Task: estimate the HSE06 result for K2BiNbO6 (potassium bismuth niobium oxide) (No. 225).
Answer: cell volume per atom 13.4 Å³ per atom